First-principles data

When tetragonal Ag5(AsO4)Se (P4/nmm, #129) is calculated with r2SCAN, the zz component of the As electric-field-gradient tensor in its principal axis system is -0.38 ×10²¹ V/m², the EFG asymmetry (As) is 0.00, the magnitude of the As quadrupole coupling constant is 2.84 MHz, the frequency of the uppermost As NQR line is 1.42 MHz, the zz component of the O electric-field-gradient tensor in its principal axis system is 10.9 ×10²¹ V/m² and the EFG asymmetry (O) is 0.11. When hexagonal La2RuAl (P6_3cm, #185) is calculated with r2SCAN, the zz component of the Ru electric-field-gradient tensor in its principal axis system is 22.2 ×10²¹ V/m², the EFG asymmetry (Ru) is 0.12, the magnitude of the Ru quadrupole coupling constant is 247 MHz and the frequency of the uppermost Ru NQR line is 73.8 MHz. We ran r2SCAN on tetragonal CrRh12Zn3 (P4/mmm, #123) and found that its zz component of the Cr electric-field-gradient tensor in its principal axis system is -0.44 ×10²¹ V/m², its EFG asymmetry (Cr) is 0.00, its magnitude of the Cr quadrupole coupling constant is 1.58 MHz and its frequency of the uppermost Cr NQR line is 0.792 MHz. We ran r2SCAN on tetragonal BaSr4Cu2N4 (P4/ncc, #130) and found that its zz component of the Ba electric-field-gradient tensor in its principal axis system is 27.9 ×10²¹ V/m², its EFG asymmetry (Ba) is 0.00, its magnitude of the Ba quadrupole coupling constant is 159 MHz, its frequency of the uppermost Ba NQR line is 79.5 MHz, its zz component of the Sr electric-field-gradient tensor in its principal axis system is -9.78 ×10²¹ V/m² and its EFG asymmetry (Sr) is 0.47. When Ca2Pt2Zn (C2/c) is calculated with r2SCAN, the zz component of the Ca electric-field-gradient tensor in its principal axis system is 3.32 ×10²¹ V/m², the EFG asymmetry (Ca) is 0.66, the magnitude of the Ca quadrupole coupling constant is 3.28 MHz, the frequency of the uppermost Ca NQR line is 0.671 MHz, the zz component of the Zn electric-field-gradient tensor in its principal axis system is -7.90 ×10²¹ V/m² and the EFG asymmetry (Zn) is 0.38. We ran r2SCAN on monoclinic LiZrO(PO4) (C2/c, #15) and found that its zz component of the Li electric-field-gradient tensor in its principal axis system is -0.26 ×10²¹ V/m², its EFG asymmetry (Li) is 0.53, its magnitude of the Li quadrupole coupling constant is 0.253 MHz, its frequency of the uppermost Li NQR line is 0.132 MHz, its zz component of the Zr electric-field-gradient tensor in its principal axis system is -17.0 ×10²¹ V/m² and its EFG asymmetry (Zr) is 0.25. When C8H3Cl2FN2 (P21/c) is calculated with r²SCAN+rVV10, the zz component of the F electric-field-gradient tensor in its principal axis system is 27.2 ×10²¹ V/m² and the EFG asymmetry (F) is 0.24. When tetragonal Y2MgFe2 (P4/mbm, #127) is calculated with r2SCAN, the zz component of the Fe electric-field-gradient tensor in its principal axis system is -2.25 ×10²¹ V/m² and the EFG asymmetry (Fe) is 0.71. When hexagonal Ca6RuSb2 (P-62m, #189) is calculated with r²SCAN+rVV10, the zz component of the Ru electric-field-gradient tensor in its principal axis system is 7.92 ×10²¹ V/m², the EFG asymmetry (Ru) is 0.00, the magnitude of the Ru quadrupole coupling constant is 88.1 MHz, the frequency of the uppermost Ru NQR line is 26.4 MHz, the zz component of the Sb electric-field-gradient tensor in its principal axis system is -2.80 ×10²¹ V/m² and the EFG asymmetry (Sb) is 0.00. We ran r2SCAN on monoclinic Hf2RhAs (P2_1/m, #11) and found that its zz component of the Rh electric-field-gradient tensor in its principal axis system is 7.23 ×10²¹ V/m², its EFG asymmetry (Rh) is 0.69, its zz component of the As electric-field-gradient tensor in its principal axis system is 2.33 ×10²¹ V/m², its EFG asymmetry (As) is 0.33, its magnitude of the As quadrupole coupling constant is 17.5 MHz and its frequency of the uppermost As NQR line is 8.93 MHz. When monoclinic FeGaF5 (C2/m, #12) is calculated with r²SCAN+U, the zz component of the Fe electric-field-gradient tensor in its principal axis system is 11.3 ×10²¹ V/m², the EFG asymmetry (Fe) is 0.61, the zz component of the Ga electric-field-gradient tensor in its principal axis system is 0.98 ×10²¹ V/m², the EFG asymmetry (Ga) is 0.65, the magnitude of the Ga quadrupole coupling constant is 4.06 MHz and the frequency of the uppermost Ga NQR line is 2.17 MHz. When orthorhombic Am4Pd3Cu (Pmm2, #25) is calculated with r2SCAN, the zz component of the Cu electric-field-gradient tensor in its principal axis system is 3.67 ×10²¹ V/m², the EFG asymmetry (Cu) is 0.51, the magnitude of the Cu quadrupole coupling constant is 19.5 MHz and the frequency of the uppermost Cu NQR line is 10.2 MHz. When monoclinic CuPtSbO6 (C2/c, #15) is calculated with r²SCAN+U, the zz component of the Cu electric-field-gradient tensor in its principal axis system is -19.2 ×10²¹ V/m², the EFG asymmetry (Cu) is 0.12, the magnitude of the Cu quadrupole coupling constant is 102 MHz, the frequency of the uppermost Cu NQR line is 51.2 MHz, the zz component of the Sb electric-field-gradient tensor in its principal axis system is 8.51 ×10²¹ V/m² and the EFG asymmetry (Sb) is 0.07. We ran r²SCAN+U+rVV10 on monoclinic VOBrCl (C2, #5) and found that its zz component of the Cl electric-field-gradient tensor in its principal axis system is -11.9 ×10²¹ V/m², its EFG asymmetry (Cl) is 0.24, its magnitude of the Cl quadrupole coupling constant is 23.4 MHz and its frequency of the uppermost Cl NQR line is 11.8 MHz. We ran r²SCAN+rVV10 on triclinic C36H34O2 (P-1, #2) and found that its zz component of the O electric-field-gradient tensor in its principal axis system is 17.0 ×10²¹ V/m², its EFG asymmetry (O) is 0.71, its magnitude of the O quadrupole coupling constant is 10.6 MHz and its frequency of the uppermost O NQR line is 2.93 MHz. We ran r2SCAN on tetragonal Au2CuAl (I-4m2, #119) and found that its zz component of the Cu electric-field-gradient tensor in its principal axis system is 0.85 ×10²¹ V/m², its EFG asymmetry (Cu) is 0.00, its magnitude of the Cu quadrupole coupling constant is 4.55 MHz, its frequency of the uppermost Cu NQR line is 2.27 MHz, its zz component of the Al electric-field-gradient tensor in its principal axis system is 0.53 ×10²¹ V/m² and its EFG asymmetry (Al) is 0.00. We ran r²SCAN+rVV10 on monoclinic CsSnSbSe3 (P2_1/m, #11) and found that its zz component of the Sb electric-field-gradient tensor in its principal axis system is -4.63 ×10²¹ V/m², its EFG asymmetry (Sb) is 0.07, its magnitude of the Sb quadrupole coupling constant is 60.8 MHz and its frequency of the uppermost Sb NQR line is 18.2 MHz. When monoclinic COSCl2 (P2_1/c, #14) is calculated with r²SCAN+rVV10, the zz component of the C electric-field-gradient tensor in its principal axis system is -2.94 ×10²¹ V/m², the EFG asymmetry (C) is 0.41, the zz component of the O electric-field-gradient tensor in its principal axis system is -11.8 ×10²¹ V/m², the EFG asymmetry (O) is 0.08, the magnitude of the O quadrupole coupling constant is 7.30 MHz and the frequency of the uppermost O NQR line is 2.19 MHz. We ran r2SCAN on hexagonal LaNbB4 (P6/mmm, #191) and found that its zz component of the La electric-field-gradient tensor in its principal axis system is -24.4 ×10²¹ V/m², its EFG asymmetry (La) is 0.00, its magnitude of the La quadrupole coupling constant is 122 MHz, its frequency of the uppermost La NQR line is 26.0 MHz, its zz component of the Nb electric-field-gradient tensor in its principal axis system is 2.06 ×10²¹ V/m² and its EFG asymmetry (Nb) is 0.00. When orthorhombic NaPF6·H2O (Pnna, #52) is calculated with r2SCAN, the zz component of the Na electric-field-gradient tensor in its principal axis system is -0.68 ×10²¹ V/m², the EFG asymmetry (Na) is 0.81, the magnitude of the Na quadrupole coupling constant is 1.72 MHz, the frequency of the uppermost Na NQR line is 0.949 MHz, the zz component of the H electric-field-gradient tensor in its principal axis system is 4.14 ×10²¹ V/m² and the EFG asymmetry (H) is 0.11. When trigonal KNiAsCl6 (P312, #149) is calculated with r²SCAN+U+rVV10, the zz component of the Cl electric-field-gradient tensor in its principal axis system is -11.4 ×10²¹ V/m², the EFG asymmetry (Cl) is 0.81, the magnitude of the Cl quadrupole coupling constant is 22.6 MHz and the frequency of the uppermost Cl NQR line is 12.5 MHz. When orthorhombic V2CuZn (Pmma, #51) is calculated with r2SCAN, the zz component of the Cu electric-field-gradient tensor in its principal axis system is -3.10 ×10²¹ V/m², the EFG asymmetry (Cu) is 0.14, the magnitude of the Cu quadrupole coupling constant is 16.5 MHz, the frequency of the uppermost Cu NQR line is 8.27 MHz, the zz component of the Zn electric-field-gradient tensor in its principal axis system is 2.68 ×10²¹ V/m² and the EFG asymmetry (Zn) is 0.88. When orthorhombic BaAg2HfS4 (I222, #23) is calculated with r²SCAN+rVV10, the zz component of the Hf electric-field-gradient tensor in its principal axis system is 11.6 ×10²¹ V/m², the EFG asymmetry (Hf) is 0.29, the magnitude of the Hf quadrupole coupling constant is 948 MHz, the frequency of the uppermost Hf NQR line is 201 MHz, the zz component of the S electric-field-gradient tensor in its principal axis system is 5.43 ×10²¹ V/m² and the EFG asymmetry (S) is 0.14. When hexagonal Ba3CrN3 (P6_3/m, #176) is calculated with r2SCAN, the zz component of the Ba electric-field-gradient tensor in its principal axis system is 5.47 ×10²¹ V/m², the EFG asymmetry (Ba) is 0.30, the magnitude of the Ba quadrupole coupling constant is 31.2 MHz, the frequency of the uppermost Ba NQR line is 15.8 MHz, the zz component of the Cr electric-field-gradient tensor in its principal axis system is 12.8 ×10²¹ V/m² and the EFG asymmetry (Cr) is 0.00. We ran r²SCAN+U+rVV10 on KLiVCl6 (C2) and found that its zz component of the K electric-field-gradient tensor in its principal axis system is -1.02 ×10²¹ V/m², its EFG asymmetry (K) is 0.03, its magnitude of the K quadrupole coupling constant is 1.49 MHz, its frequency of the uppermost K NQR line is 0.744 MHz, its zz component of the Li electric-field-gradient tensor in its principal axis system is 0.015 ×10²¹ V/m² and its EFG asymmetry (Li) is 0.54. We ran r2SCAN on hexagonal LaRh2Cu3 (P6/mmm, #191) and found that its zz component of the Cu electric-field-gradient tensor in its principal axis system is 5.52 ×10²¹ V/m², its EFG asymmetry (Cu) is 0.28, its magnitude of the Cu quadrupole coupling constant is 29.4 MHz and its frequency of the uppermost Cu NQR line is 14.9 MHz. We ran r2SCAN on tetragonal NbNiRhZn (I-4m2, #119) and found that its zz component of the Nb electric-field-gradient tensor in its principal axis system is 1.13 ×10²¹ V/m², its EFG asymmetry (Nb) is 0.00, its magnitude of the Nb quadrupole coupling constant is 8.72 MHz, its frequency of the uppermost Nb NQR line is 1.45 MHz, its zz component of the Ni electric-field-gradient tensor in its principal axis system is -3.99 ×10²¹ V/m² and its EFG asymmetry (Ni) is 0.00. We ran r²SCAN+rVV10 on triclinic C4H8AgFN8 (P-1, #2) and found that its zz component of the Ag electric-field-gradient tensor in its principal axis system is -20.8 ×10²¹ V/m², its EFG asymmetry (Ag) is 0.17, its zz component of the F electric-field-gradient tensor in its principal axis system is -1.49 ×10²¹ V/m² and its EFG asymmetry (F) is 0.85. We ran r2SCAN on Rh6PtSn (C2/m) and found that its zz component of the Sn electric-field-gradient tensor in its principal axis system is 1.61 ×10²¹ V/m² and its EFG asymmetry (Sn) is 0.81. When C11H7ClN4O (P-1) is calculated with r²SCAN+rVV10, the zz component of the O electric-field-gradient tensor in its principal axis system is -15.1 ×10²¹ V/m², the EFG asymmetry (O) is 0.24, the magnitude of the O quadrupole coupling constant is 9.34 MHz, the frequency of the uppermost O NQR line is 2.77 MHz, the zz component of the Cl electric-field-gradient tensor in its principal axis system is 34.7 ×10²¹ V/m² and the EFG asymmetry (Cl) is 0.18. When tetragonal LaTiRh (P4/nmm, #129) is calculated with r2SCAN, the zz component of the La electric-field-gradient tensor in its principal axis system is 1.35 ×10²¹ V/m², the EFG asymmetry (La) is 0.00, the magnitude of the La quadrupole coupling constant is 6.75 MHz, the frequency of the uppermost La NQR line is 1.45 MHz, the zz component of the Ti electric-field-gradient tensor in its principal axis system is 3.39 ×10²¹ V/m² and the EFG asymmetry (Ti) is 0.00. We ran r2SCAN on tetragonal Ca5GaGe2 (I4/mcm, #140) and found that its zz component of the Ga electric-field-gradient tensor in its principal axis system is -3.46 ×10²¹ V/m², its EFG asymmetry (Ga) is 0.00, its magnitude of the Ga quadrupole coupling constant is 14.3 MHz, its frequency of the uppermost Ga NQR line is 7.16 MHz, its zz component of the Ge electric-field-gradient tensor in its principal axis system is 9.42 ×10²¹ V/m² and its EFG asymmetry (Ge) is 0.83.